DFT results

| Compound | Space group | Theory | Result |
|---|---|---|---|
| Cu2HgSnTe4 | I-42m, tetragonal | r2SCAN+rVV10 | CIELAB lightness 65; a* value 1; CIELAB yellow-blue coordinate b* -2; C* 2 |
| Na5TlF6 | C2/m, monoclinic | r2SCAN shifted to the HSE06 gap | long-wavelength limit of the optical refractive index n∞ 1.53; optical permittivity ε_opt 2.34; real part of the complex refractive index at 589 nm 1.55; long-wavelength Δn 0.002; birefringence Δn at 589 nm 0.002; Abbe number Vd 34 |